First-principles data

| compound | case | theory | remark | result |
|---|---|---|---|---|
| (2×1) phase of Br-covered Si(001) | neutral Al atom on Si's site, 2.36 nm² slab cell | RPBE//r²SCAN+rVV10 | r2SCAN+rVV10 missed its lab check | ΔE_seg (L9 → L1, surface layer), <0 favourable -0.76 eV; second-layer (first subsurface layer) segregation energy, referenced to the ninth layer, negative if favourable -0.08 eV; energy change on moving the atom from the ninth to the third layer, between dimer rows -0.26 eV; segregation energy to the 3rd atomic layer from the 9th, under a dimer row (negative = energetically favored) 0.06 eV; segregation energy from the ninth to the fourth atomic layer (between the dimer rows), negative if favourable -0.16 eV; energy of the atom in the fourth layer under a dimer row relative to the ninth layer 0.06 eV |
| H-covered 3C-SiC(001)-2×1 | neutral B atom on Si's site, 1.52 nm² cell | HSE06-D3(BJ)//r²SCAN+rVV10 | r2SCAN+rVV10 missed its lab check; a carrier lies partly on the slab's underside; its electronic state is in doubt; may include the trapping of the dopant's carrier | ΔE_seg (L9 → L1, surface layer), <0 favourable -1.59 eV; energy change on moving the atom from the ninth to the third layer, between dimer rows 0.32 eV; surface segregation energy from atomic layer 9 to atomic layer 1 (top layer = 1), with the site's H displaced to the gas as ½ H2, negative if favourable -1.74 eV |
| clean Ge(001) 2×1 | neutral Pb atom on Ge's site, 1.28 nm² slab cell | r²SCAN+rVV10 | this method missed its lab check | ΔE_seg (L9 → L1, surface layer), <0 favourable -1.22 eV; second-layer (first subsurface layer) segregation energy, referenced to the ninth layer, negative if favourable -0.46 eV; energy change on moving the atom from the ninth to the third layer, between dimer rows -0.32 eV; segregation energy from the ninth to the fourth atomic layer (between the dimer rows), negative if favourable -0.21 eV; ΔE_seg (L9 → L6), <0 favourable -0.04 eV |
| clean silicon (001) 2×1 surface under an equibiaxial in-plane strain of +3.0% | neutral Pb atom on Si's site, 2.51 nm² slab cell | rev-vdW-DF2//r²SCAN+rVV10 | r2SCAN+rVV10 missed its lab check | ΔE_seg (L9 → L1, surface layer), <0 favourable -1.65 eV; second-layer (first subsurface layer) segregation energy, referenced to the ninth layer, negative if favourable -0.52 eV; energy change on moving the atom from the ninth to the third layer, between dimer rows -0.48 eV; segregation energy to the 3rd atomic layer from the 9th, under a dimer row (negative = energetically favored) -0.21 eV; segregation energy from the ninth to the fourth atomic layer (between the dimer rows), negative if favourable -0.33 eV; energy of the atom in the fourth layer under a dimer row relative to the ninth layer 0.09 eV |
| clean Ge(001)-2×1, strained by −3.0% in its plane | neutral Ga atom on Ge's site, 1.20 nm² cell | HSE06-D3(BJ)//r²SCAN+rVV10 | r2SCAN+rVV10 missed its lab check | ΔE_seg (L9 → L1, surface layer), <0 favourable -0.43 eV; second-layer (first subsurface layer) segregation energy, referenced to the ninth layer, negative if favourable 0.00 eV; energy change on moving the atom from the ninth to the third layer, between dimer rows -0.14 eV; segregation energy to the 3rd atomic layer from the 9th, under a dimer row (negative = energetically favored) -0.03 eV; segregation energy from the ninth to the fourth atomic layer (between the dimer rows), negative if favourable -0.07 eV; energy of the atom in the fourth layer under a dimer row relative to the ninth layer 0.04 eV |
| Si(001)-2×1 with H termination | neutral In atom on Si's site, periodic cell with a 2.36 nm² cross section | r²SCAN+rVV10 | this method missed its lab check | segregation energy from the ninth atomic layer to the top atomic layer (negative if favourable) -0.28 eV; segregation energy, ninth to second atomic layer, negative values favorable -0.20 eV; E_seg(9→3, between dimer rows), negative if favourable -0.40 eV; surface segregation energy from the 9th to the 3rd atomic layer (below a dimer row), negative if favored 0.17 eV; segregation energy from the ninth atomic layer to the fourth atomic layer (between the dimer rows), negative if favorable -0.23 eV; fourth-layer under-dimer-row segregation energy relative to the ninth layer, negative if favourable 0.24 eV |
| −3.0% biaxially strained Si(001)-2×1 with H termination | neutral Ga atom on Si's site, periodic cell with a 2.22 nm² cross section | rev-vdW-DF2//r²SCAN+rVV10 | r2SCAN+rVV10 missed its lab check | segregation energy from the ninth atomic layer to the top atomic layer (negative if favourable) -0.05 eV; segregation energy, ninth to second atomic layer, negative values favorable 0.02 eV; E_seg(9→3, between dimer rows), negative if favourable -0.16 eV; surface segregation energy from the 9th to the 3rd atomic layer (below a dimer row), negative if favored 0.14 eV; segregation energy from the ninth atomic layer to the fourth atomic layer (between the dimer rows), negative if favorable -0.09 eV; fourth-layer under-dimer-row segregation energy relative to the ninth layer, negative if favourable 0.16 eV |
| H-covered Si(001)-2×1, strained by −3.0% in its plane | neutral S atom on Si's site, 2.22 nm² cell | RPBE//r²SCAN+rVV10 | r2SCAN+rVV10 missed its lab check; a carrier lies partly on the slab's underside; includes a rearrangement of the surface | segregation energy from the ninth atomic layer to the top atomic layer (negative if favourable) -0.44 eV; segregation energy, ninth to second atomic layer, negative values favorable -0.31 eV; surface segregation energy from the 9th to the 3rd atomic layer (below a dimer row), negative if favored -0.44 eV |